Computed values

DFT (PBEsol) gives Ir2GaSn (P-6m2, no. 187) a formation energy of -0.18 eV per atom.